First-principles data

Formula; Symmetry; System; Method; Result
TiKSe2; R3m, #160; (11-20) facet, 7.5 Å film; DFT (LDA); "density of states within about 0.2 eV of the Fermi level 0.445 states/eV per atom; spin polarisation near the Fermi level 18.53 %; largest spin moment on one atom 1.220 μB"
B2 NiAl; Pm-3m; (110) surface, 8.1 Å film; DFT-r2SCAN; density of states within about 0.2 eV of the Fermi level 0.474 states/eV per atom